Calculated properties

scalar-relativistic r²SCAN gives an isolated pair of neutral Rb and Sb atoms (lowest electronic state found) a HOMO level at 1.3 Å separation of -3.94 eV, a HOMO level at 1.4 Å separation of -3.91 eV, a HOMO level at 1.5 Å separation of -3.89 eV, a HOMO level at 1.6 Å separation of -3.87 eV, a HOMO level at 1.8 Å separation of -3.81 eV and a HOMO level at 2 Å separation of -3.74 eV.
r²SCAN+rVV10 gives polar orthorhombic (Pca21) Hf0.5Zr0.5O2 with In on 12.5% of the cation sites and compensating vacancies on 3.12% of the O sites (stress-free, one quasi-random Hf14Zr14In4O62 cell, single domain, axis 1 the long one and 3 along the polarization as counted from fluorite) (remark: not checked against measurements) a piezoelectric strain constant d$_{31}$ of 2.6 pm/V, a piezoelectric strain constant d$_{32}$ of -4.8 pm/V, a piezoelectric strain constant d$_{15}$ of 2.3 pm/V and a piezoelectric strain constant d$_{24}$ of 10.8 pm/V.
transition-state theory on optB88-vdW//r²SCAN+rVV10 gives tetrakis(tert-butoxo)hafnium adsorbed on a full inhibitor layer of (dimethylamino)trimethylsilane (bound by SiMe3(NMe2) → SiC5H14N* + ½ H2; 2.0 per nm²), less one molecule per cell, on bare W(110) slab (supercell area of 1.48 nm²) (remark: not checked against measurements; with estimated vibrations) an E$_a$(molecular desorption, 250 °C) in the Arrhenius rate law of 1.52 eV, a log10 of the first-order rate constant for molecular desorption in s⁻¹ at 150 °C of 2.7, a log10 of the first-order rate constant for molecular desorption in s⁻¹ at 250 °C of 6.2 and a log10 of the first-order rate constant for molecular desorption in s⁻¹ at 350 °C of 8.5.
HSE06 on r²SCAN geometries gives an O atom (neighbours In at 2.05 Å (which has 5 O), In at 2.11 Å (4 O), In at 2.13 Å (5 O); 3.69 Å from the defect) at an O vacancy holding one H (charge 0; as H on metal; the missing O was bonded to 3 In; nearest metals In at 1.9 Å, In at 2.1 Å, In at 2.5 Å, Zn at 2.6 Å and In at 3.6 Å) in amorphous phase of In-Ga-Zn-O with 3:1:1 cation stoichiometry (remark: not checked against measurements; a learned potential made the glass; this form is never the stable one in HSE06) a one-third of the trace of the ¹⁷O hyperfine tensor of -24.5 MHz, a ¹⁷O hyperfine coupling A$_{xx}$ (smallest-magnitude principal value) of -15.4 MHz, a ¹⁷O hyperfine coupling A$_{yy}$ (intermediate-magnitude principal value) of -15.7 MHz and a ¹⁷O hyperfine coupling A$_{zz}$ (largest-magnitude principal value) of -42.5 MHz.
r²SCAN+rVV10 predicts that the reaction Al* + 3 F* + 3 CH3OH(g) → Al vacancy + Al(OCH3)3(g) + 3 HF(g) at a top Al atom (originally bonded to 3 F and 3 O) on fluorinated α-Al$_2$O$_3$ (0001) surface with an F coverage of 10.2 nm⁻² (surface: rebuilt, cell area: 1.37 nm²) (remark: this method missed its lab check on which materials etch; the starting site has a lower form; the surface has many rebuilt forms, and lower ones may exist) has a ΔE$_{rxn}$ per atom removed (overall reaction) of 6.29 eV.
r²SCAN predicts that one N atom replacing one O atom in amorphous In-Ga oxide (In:Ga atomic ratio 1:1) (O site originally coordinated by two Ga at 1.84 and 1.86 Å and one In at 2.08 Å) (remark: a learned potential made the glass; not checked against measurements, and a related check on crystals missed; the RPA puts such levels lower in energy; one site in one model) has an E$_c$ − ε(+/-) of 0.27 eV.
ωB97M-V/SMD//B3LYP-D4 with 12 explicit outer waters gives aqueous [Rh(OH)4(H2O)2]⁻ (octahedral, singlet) a mean IAO-derived total charge carried by the outer-shell waters of -0.51 e.
GGA-PBEsol gives Mo (Im-3m) (under a constant hydrostatic pressure of 8 GPa, in tension along [111], other stresses relaxed, stress and strain counted from the hydrostatic state) (remark: not checked against measurements) an ideal tensile strength (first maximum of the true stress) of 35.4 GPa and a critical engineering strain ε$_c$ at peak tensile stress of 22.5 %.
harmonic transition-state theory on optB88-vdW//rev-vdW-DF2 gives Al(CH$_3$CH(CH$_2$)CH$_3$)2I* → Al(CH$_3$CH(CH$_2$)CH$_3$)I* + CH$_3$CH(CH$_2$)CH$_3$* on the Al/Sc-terminated Al$_3$Sc(111) surface (remark: the same calculation in rev-vdW-DF2 missed its lab check on barriers) a log10 k$_b$ (s⁻¹ per site, unit coverages) at 300 °C of 6.2 and a log10 of the reactive sticking probability at 300 °C of 0.0.
RPBE on r²SCAN+rVV10 geometries gives a zero-bias junction of FE Hf$_{0.5}$Zr$_{0.5}$O$_2$(001) (Pca2_1) with Ti-terminated TiN(111) on both sides (8 cation planes thick, ordered alloy, rock-salt TiN strained to fit the film, abrupt single-domain model, polarization counted from cubic fluorite, with 1/2 O removed for each outermost cation at its top interface, polarized toward the top interface) (remark: not checked against measurements; the film became distorted at an interface; the reference film became distorted at an interface; includes any change in the interface's reconstruction) an energy of the oxygen-poor interface relative to the stoichiometric one (uncorrected, chemical potential set by O$_2$ at 0 K) of 4.71 eV per O removed.
r²SCAN on r²SCAN+rVV10 geometries predicts that a surface N atom (bonded to 2 H and Al, and to Al of the adsorbate; donating an H bond to N; level with the adsorbate-free surface's top heavy atom) beside the adsorbed product of the step N-H* + N-AlMe2* → (N)2AlMe* + CH4 (earlier: AlMe3 monomer binds at N-H and loses Me as CH4) on AlN(10$\bar{1}$0) with 1 ML of NH$_2$ on Al and 1 ML of H on N (1 ML = one per top-layer atom of that element) (adsorbed at a surface density of 1.08 × 10¹⁴ per cm²) (remark: the product may have lower forms) has a ground-state QTAIM charge of N of -1.75 e and a Bader charge on core-ionised N, counting the hole's positive charge of -1.48 e.
PBE0-D3(BJ)//ωB97X-D3(BJ) gives the neutral H-loss channel leading to rearranged CH$_3$OCF$_2$⁻ in gas-phase DEA to CHF$_2$OCH$_3$ (parent molecule: difluoromethyl methyl ether) (remark: not checked against measurements) a thermochemical reaction threshold ΔE(0 K) of 0.47 eV.
HSE06 ΔSCF gives an O atom (bonded to 1 H at 0.98 Å, 1 Al at 1.94 Å and 1 Ga at 1.94 Å; bonded to the added H; 0.9 Å into the amorphous InGaZnO4 from the interface) at a Ga vacancy with added 2 H (charge -1; 2.0 Å into the amorphous InGaZnO4 from the interface) in a stack of amorphous Al2O3 on amorphous InGaZnO4 (remark: atoms' shifts narrowly missed their lab check; one small model of the interface; includes a wider rearrangement of the stack; a lower structure may be missing) a ΔE$_B$(O 1s) referenced to the average line position inside the a-InGaZnO$_4$ layer without the defect of 0.69 eV.
r²SCAN+rVV10 gives the etch step (*N)2SiF2 + H(g) → (*N)SiHF2 + *N• (H• breaking the Si-N back bond, from the Si side; once the site has reacted with 1 HF; the site also has a dative bond to *NH2) on β-Si$_3$N$_4$(0001) with surface densities of 6.0 NH$_2$/nm² and 6.0 NH/nm² (cell area 1.50 nm²) a Si-H separation at the saddle point (bond formed in the reaction) of 1.53 angstrom, a silicon-nitrogen distance in the transition-state geometry, for the bond that breaks of 2.14 angstrom and a lower limit of the imaginary vibrational frequency at the transition state of 209 1/cm.
HSE06 (partly with r²SCAN force constants) + T-matrix and Boltzmann transport predicts that Na on B's site in BN (F-43m) (charge +1, 3 unpaired electrons, no free-carrier scattering, 1e20 defects/cm³) (remark: the same calculation in r2SCAN missed its lab check on dopants that give free carriers; the defect's scattering is probably a little low; leaves out scattering by the defect's spin or reorientation; from a small supercell, whose images affect the defect strongly) has a k$_L$ (T = 200 K) of 501 W m⁻¹ K⁻¹, a k$_L$ (T = 400 K) of 315 W m⁻¹ K⁻¹ and a k$_L$ (T = 600 K) of 266 W m⁻¹ K⁻¹.
r²SCAN+rVV10 gives Pca2_1 ZrO$_2$:(La,Ti) with 12.5% La and 6.25% Ti on the cation sublattice and 3.12% charge-compensating V_O on the O sublattice (unstressed, disorder represented by a single Zr$_{26}$La$_4$Ti$_2$O$_{62}$ quasirandom cell) (remark: not checked against measurements; the polar phase is strongly distorted) a lattice parameter a of 5.255 angstrom, a cell parameter b of 5.154 angstrom and a unit-cell dimension along the c axis of 5.156 angstrom.
r²SCAN gives a Ga atom (bonded to 4 O; 3.24 Å from the defect) at an O vacancy holding two H (charge +2; as one H on metal and a hydroxyl; the missing O was bonded to 2 In and 1 Ga; nearest metals Ga at 1.8 Å, In at 2.3 Å, In at 2.4 Å, Ga at 3.2 Å and In at 3.4 Å) in low-density a-InGaZnO$_4$ (ρ = 5.24 g/cm³) (remark: such values missed their lab check; a learned potential made the glass) a ⁷¹Ga quadrupolar coupling constant C_Q of -22.7 MHz and an EFG tensor asymmetry of 0.65.
B2GP-PLYP-D3(BJ)//ωB97X-D3(BJ) gives the gas-phase dipolar dissociation e⁻ + IrCl(CO)$_2$ → IrCl(CO)⁻ + CO⁺ + e⁻ (remark: not checked against measurements) a thermochemical reaction threshold ΔE(0 K) of 13.38 eV.
HSE06-D3(BJ)//r²SCAN+rVV10 with a ωB97M-V cluster correction gives the etch step (*Si)3SiCl + Cl2(g) → (*Si)2SiCl2 + *SiCl (Cl2 breaking the Si-Si back bond) on Si(111) with every top Si atom bearing a single H (cell area 1.15 nm²) (remark: not checked against measurements) an adsorption energy of the reactant in the initial state, negative when bound of -0.24 eV.
HSE06 ΔSCF on r²SCAN+rVV10 geometries predicts that a C atom (in C3H9Si; bonded to 3 H and Si; one of 3 alike) of the adsorbed product of the step O-H* + SiMe3(NMe2) → O-SiMe3* + HNMe2 on hydroxylated m-ZrO$_2$($\bar{1}$11) at a bridging OH coverage of 4.5 nm⁻² (adsorbed at a surface density of 0.75 × 10¹⁴ per cm²) (remark: its lab check passed, but had no case like this; the product may have lower forms) has a C 1s core ionization energy (relative to the vacuum level of the surface with no adsorbate, calibrated using one experimental peak) of 288.95 eV.
LDA on r²SCAN geometries predicts that glide on (0001) with slip vector 1/3[2$\bar{1}$$\bar{1}$0] in hexagonal Zn (P6$_3$/mmc) (remark: not checked against measurements) has an unstable stacking energy, atoms relaxed only perpendicular to the fault plane of 326 mJ/m².
r²SCAN with HSE06 band edges predicts that Ta on Pb's site in tetragonal PbTiO3 (P4mm) (remark: a further charge may be stable) has a most positive stable charge of 3 e and a lowest stable defect charge state of 1 e.
transition-state theory on HSE06-D3(BJ)//r²SCAN+rVV10 predicts that the reaction H* + H* → H2(g) (recombinative desorption) at the two atoms of one dimer (Ge-H and Ge-H) on otherwise adsorbate-free Ge(001)-(2×1) (surface supercell of 2.56 nm²) (remark: r2SCAN+rVV10 missed its lab check on barriers; a higher saddle may lie on the way; other bonds change too; the surface rearranged as it relaxed) has a log10 of the rate constant in s⁻¹ at 300 °C of -3.0, a log10 of the rate constant in s⁻¹ at 400 °C of -0.5 and a log10 of the rate constant in s⁻¹ at 500 °C of 1.3.
r²SCAN gives P migration by the interstitial mechanism in NiSi (Pnma) (at rest P takes a site of Ni and pushes that atom out, at the highest saddle for diffusion in three dimensions, P next to 4 Si and 5 Ni, host Si displaced off the lattice sites) a lower vibrational energy ħω of P perpendicular to the migration path (host atoms fixed) of 44 meV and a vibrational quantum of P for the higher of two modes orthogonal to the reaction coordinate (rigid host) of 49 meV.